DFT results

FSG (SiOF) with 7 at.% F (modeled as Si$_{36}$F$_8$O$_{68}$), reaction Si-O + H2 → Si-H + H-O of one molecule with one Si-O bond, lowest located in a site search for this bond type by r2SCAN on r2SCAN+rVV10 geometries (remark: the same calculation in r2SCAN+rVV10 missed its lab check on reaction energies; the glass is a bond-switching model) => product-state energy with the free molecule plus empty glass as the zero of energy (negative = more stable) 0.83 eV
splitting of CH$_3$CCHC(CH$_3$)O* into CH$_3$C(CH)O* + CH$_3$C* on the mixed aluminum/cobalt-terminated CoAl(110) surface by r2SCAN+rVV10//rev-vdW-DF2 (remark: the same calculation in rev-vdW-DF2 missed its lab check; the slab's lower magnetic state isn't used) => intrinsic activation energy of the surface step, from the adsorbed reactant 0.47 eV
N on O's site in amorphous In-Zn oxide (In:Zn = 1:5), mean over sites by HISS (remark: a learned potential made the glass; not checked against measurements, and a related check on crystals missed; the sites that gave a value needn't be typical) => energy change on filling the oxygen vacancy from ½N$_2$ (charge 0 before and -1 after, Fermi level at the conduction band edge, negative if favourable) 0.04 eV, energy change on filling the oxygen vacancy from ½N$_2$ (charge +2 before and -1 after, Fermi level at the conduction band edge, negative if favourable) -0.18 eV
isolated neutral Ar–Pb diatomic system, lowest state found, referenced to the free atoms by scalar-relativistic PBE0 (remark: not checked against measurements) => interatomic potential energy U(r) at r = 0.7 Å 711.6 eV, interatomic potential energy U(r) at r = 0.8 Å 434.6 eV, interatomic potential energy U(r) at r = 0.9 Å 276.1 eV
amorphous Ga-Zn oxide (Ga:Zn = 5:1), Ga atom (bonded to 5 O; 3.81 Å from the defect) at an O vacancy holding one H (charge -1; as H on metal; the missing O was bonded to 2 Ga and 1 Zn; nearest metals Ga at 1.2 Å, Ga at 1.8 Å, Zn at 2.5 Å, Ga at 3.3 Å and Ga at 3.3 Å) by r2SCAN meta-GGA (remark: not checked against measurements; a learned potential made the glass; metals trap two of the electrons, and in HSE06 such forms are almost never as stable as charge +1; without the cell's charged background, about 0.2 eV higher per unit of positive charge; with the core hole its sign may differ) => Ga 1s binding energy shift in the initial-state approximation, relative to the Ga mean in the pristine film -0.15 eV, initial-state contribution to the Ga 1s binding energy shift, referenced to the same atom with no defect present 0.01 eV
CH2 adsorbed on Si-terminated TiSi(210) (axes b < c < a) by RPBE//rev-vdW-DF2 (remark: the same calculation in rev-vdW-DF2 missed its lab check) => E$_{form}$ using CH$_4$ gas and H$_2$ gas as references 1.15 eV
an extra O atom in amorphous Ru72B28, mean over cells, at the most stable site by r2SCAN meta-GGA (remark: a learned potential made the glass) => distance from O to the nearest host atom 1.61 Å, coordination number of O 4
TS1 (aqueous Ge–O cleavage by H$_2$PO$_4$⁻, Ge(OH)$_3$-OGe(OH)$_3$ cluster model of GeO$_2$), 3 further explicit waters, etchant at 1 mol/L, associative path; at this point: Ge-O forms by B3LYP-D4/C-PCM => Ge–O(leaving group) distance 1.783 Å, absolute value of the imaginary frequency 87 cm-1, Ge-O distance (forming bond) 2.360 Å, angle between the incoming and leaving groups at the reaction center 87 degrees